Simulation summary

We ran r²SCAN on an In atom (bonded to 5 O; 2.65 Å from the defect) at interstitial H (charge +1; as a hydroxyl; nearest metals In at 2.7 Å, Ga at 2.7 Å, In at 2.7 Å, Ga at 2.8 Å and In at 2.9 Å) in amorphous In-Ga-O with In:Ga = 1:1 (remark: such values missed their lab check, which had only other elements; a learned potential made the glass; includes a lasting rearrangement of the glass; the sign means little, as η is near 1) and found that its ¹¹⁵In nuclear quadrupole coupling constant (C_Q) is 177 MHz and its electric field gradient asymmetry parameter is 0.95.
When gaseous SnH3(NCO) is calculated with PBE0-D3(BJ), the total dipole moment is 3.59 D, the energy of the highest-lying occupied molecular orbital is -8.23 eV, the calculated HOMO–LUMO gap is 7.43 eV, the zero-point vibrational energy (ZPVE) is 87.8 kJ mol⁻¹, the standard molar entropy at 298 K is 330 J/(mol K) and the strongest IR band position (harmonic) is 2352 cm⁻¹.
We ran r²SCAN on a Ga atom (bonded to 4 O; 2.99 Å from the defect) at an O vacancy holding one H (charge +1; as H on metal; the missing O was bonded to 2 In and 1 Ga; nearest metals In at 2.0 Å, In at 2.1 Å, Ga at 3.0 Å, In at 3.3 Å and Zn at 3.3 Å) in amorphous mixed oxide of indium, gallium and zinc in the atomic proportions 1:2:1 (remark: not checked against measurements; a learned potential made the glass; without the cell's charged background, about 0.2 eV higher per unit of positive charge; with the core hole its sign may differ) and found that its initial-state ΔBE(Ga 1s) vs. the Ga mean in the defect-free film is 0.48 eV and its defect-induced initial-state shift in the Ga 1s binding energy of the same atom is 0.43 eV.
When a free-standing 0.72 nm thick (100) film of Cu [Fm-3m] (4 atomic layers, with 7.8 F atoms/nm² adsorbed in an ordered layer on the top face, 300 K, current along [001]) is calculated with PBEsol on rescaled r2SCAN geometries (remark: not checked against measurements), the ballistic conductance divided by width (G$_{b}$/W) is 5.74 G₀/nm, the area-normalized ballistic conductance is 0.624 ×10¹⁵ S/m², the ballistic conductance per unit area normalised by its bulk value is 0.558, the conductivity relative to bulk at the same constant relaxation time is 0.362 and the ballistic conductance normalised by that of the bare film for the same transport direction is 0.553.